| Crystal | System | Theory | Remark | Reaction energy per added molecule (from 0 to 0.6 per nm²) [eV] |
|---|---|---|---|---|
| clean distorted cubic-phase TaN(100) | inhibitor layer of 3-hexyne (bound by hexyne → C6H9* + ½ H2), 1.54 nm² supercell | RPBE//r²SCAN+rVV10 | r2SCAN+rVV10 missed its lab check on layers' densities and losses; its electronic state is in doubt | -0.83 |